Calculated properties

HSE06 run on GeAsSe (space group Pnna), B incorporated on the Se sublattice (BSe) finished: minimum B–Ge interatomic distance in charge state +1 = 1.99 angstrom, off-center distance of the B dopant, charge state +1 = 1.49 angstrom, minimum B–Ge interatomic distance in charge state 0 = 2.03 angstrom, off-center distance of the B dopant, charge state 0 = 1.50 angstrom, minimum B–Ge interatomic distance in charge state -1 = 2.03 angstrom, off-center distance of the B dopant, charge state -1 = 1.54 angstrom
HSE06 run on diamond-cubic Ge (space group Fd-3m), interstitial B (remark: the guest may have taken a host atom's site) finished: minimum B–Ge interatomic distance in charge state +1 = 2.15 angstrom